{"compound": "Ge2ZrSiO6", "space_group": "Amm2", "method": "SCAN", "conduction-band effective mass [m_0]": 0.48}
{"compound": "CoPdGeSi", "space_group": "P4mm", "method": "PET-OMat-S (machine-learned potential)", "formation enthalpy [eV atom⁻¹]": -0.3}
{"compound": "SrPbHf2O6", "space_group": "I-42m", "method": "SevenNet-l3i5 (machine-learned potential)", "formation enthalpy [eV atom⁻¹]": -3.0}
{"compound": "breithauptite (nickel antimonide)", "method": "PBE", "formation enthalpy [eV atom⁻¹]": -0.3, "expt.": "formation enthalpy = -20 kcal/mol (298 K)"}
{"compound": "AlInGa2O6", "space_group": "P-3m1", "method": "PBEsol", "remark": "doubtful", "hole effective mass (harmonic mean over directions) [m_0]": 1.821}
{"compound": "Ge3Si", "space_group": "P63mc", "system": "-1.6% biaxial strain in the (0001) plane", "method": "Tersoff (force field)", "elastic strain energy [meV atom⁻¹]": 6.959, "mean biaxial stress (tension positive) [GPa]": -3.249}
{"compound": "AgNO3", "space_group": "R3c", "system": "-2% uniaxial strain along [0001]", "method": "PBEsol", "avg. transverse strain εT [%]": 0.622}
{"compound": "cubic barium zirconate", "space_group": "Pm-3m", "method": "PBEsol", "εs": 72, "expt.": "static permittivity = 43 (perovskite, 298 K)"}
{"compound": "Sr4IrCrO8", "space_group": "Cmmm", "method": "r2SCAN", "maximum site-projected spin moment [μ_B]": 2.540}
{"compound": "BaCrO2", "space_group": "P4/mmm", "system": "-3% biaxial strain in the (001) plane", "method": "PBE", "average volume per atom [A^3/atom]": 15}
{"compound": "MoReSSe3", "space_group": "P3m1", "system": "at 4 GPa", "method": "LDA", "electronic DOS in a window of about ±0.2 eV centered on the Fermi energy [states/eV per atom]": 0.473}
{"compound": "titanium dioxide", "space_group": "Fd-3m", "system": "at 1.5 GPa", "method": "GLLB-SC", "conduction-band effective mass [m_0]": 1.16, "expt.": "TiO2 (anatase, I41/amd) at ambient pressure: electron mass = 1 m_e (single crystal)"}
{"compound": "SnPbGe2", "space_group": "R3m", "system": "+0.5% uniaxial strain along [0001]", "method": "PBE", "average volume per atom [A^3/atom]": 32}
{"compound": "Sn2PtSe6", "space_group": "P-3m1", "system": "+2.4% uniaxial strain along [11-20]", "method": "PET-MAD-S 1.6+D3(BJ) (machine-learned potential)", "average volume per atom [A^3/atom]": 25}
{"compound": "RuAg3", "space_group": "Cmmm", "method": "r2SCAN", "net magnetic moment μ [μB per atom]": 0.4}
{"compound": "orthorhombic tridymite (silica)", "space_group": "C2221", "method": "PBEsol", "conduction-band effective mass [m_0]": 0.55, "expt.": "SiO2 (amorphous): electron mass = 0.5 m_e (film, tunnelling effective mass, thermally grown thin oxide, Fowler-Nordheim tunnelling)"}
{"compound": "MnZrO3", "space_group": "R3c", "method": "PBE", "maximum site-projected spin moment [μ_B]": 4.253}
{"compound": "GeSi7C8", "space_group": "P3m1", "system": "-1% uniaxial strain along [0001]", "method": "r2SCAN", "average volume per atom [A^3/atom]": 10}
{"compound": "AlB2As3", "space_group": "P-3m1", "method": "LDA", "average volume per atom [A^3/atom]": 16}
{"compound": "Ba3SnTi2O9", "space_group": "Amm2", "method": "PBE+U", "theoretical band gap [eV]": 2.3}
{"compound": "Pb2MgIrO6", "space_group": "Fm-3m", "method": "MACE-MPA-0 (machine-learned potential)", "average volume per atom [A^3/atom]": 13}
{"compound": "zinc-blende SnGe", "system": "at 3 GPa", "method": "LDA", "remark": "without LO-TO splitting", "top zone-centre optical mode [cm^-1]": 247}
{"compound": "L10 NiPd", "space_group": "P4/mmm", "system": "P4/mmm order with 67% unlike pairs", "method": "LDA", "remark": "doubtful: it includes the strain energy of another functional's geometry", "ΔE relative to the P4/mmm ordered structure (22% unlike pairs) [meV atom⁻¹]": 9.875}
{"compound": "titanium monosilicide", "space_group": "Cmmm", "method": "PET-MAD-S 1.6 (machine-learned potential)", "average volume per atom [A^3/atom]": 15}
{"compound": "anti-ThCr2Si2-type La2BiO2", "method": "WC", "electronic DOS in a window of about ±0.2 eV centered on the Fermi energy [states/eV per atom]": 0.159}
{"compound": "BAl3N2P2", "space_group": "Pm", "method": "PBE", "hole effective mass (harmonic mean over directions) [m_0]": 0.419, "arithmetic mean of the Voigt and Reuss shear moduli [GPa]": 71.73, "Hill-averaged Young's modulus [GPa]": 183.0, "ν (Hill average)": 0.275, "longitudinal sound velocity vl (polycrystalline) [km/s]": 9.032}
{"compound": "RuCo2Ni", "space_group": "P-6m2", "method": "PBEsol", "electronic DOS in a window of about ±0.2 eV centered on the Fermi energy [states/eV per atom]": 1.195, "mean Fermi speed [10⁵ m/s]": 2.873, "spin polarisation of the electronic states near the Fermi level [%]": -35.19, "maximum site-projected spin moment [μ_B]": 1.298, "polarization-averaged intraband plasma energy [eV]": 5.613, "in-plane Drude plasma frequency [eV]": 5.848}
{"compound": "Ga5AlP6", "space_group": "P3m1", "system": "-1% biaxial strain in the (0001) plane", "method": "PBE", "theoretical smallest direct gap [eV]": 1.524}
{"compound": "aluminum phosphate", "space_group": "I-4", "system": "-2.25% biaxial strain in the (001) plane", "method": "PBEsol", "elastic strain energy [meV atom⁻¹]": 1.611, "mean biaxial stress (tension positive) [GPa]": -0.731}
{"compound": "PdTaNbS6", "space_group": "Cm", "system": "+0.75% uniaxial strain along [010]", "method": "vdW-DF2", "electronic DOS in a window of about ±0.2 eV centered on the Fermi energy [states/eV per atom]": 0.142}
{"compound": "NbSeSI2", "system": "nanosheet", "method": "PBE0@PBE", "theoretical band gap [eV]": 2.9}
{"compound": "PtFe2", "space_group": "P-3m1", "method": "MACE-MPA-0 (machine-learned potential)", "average volume per atom [A^3/atom]": 14}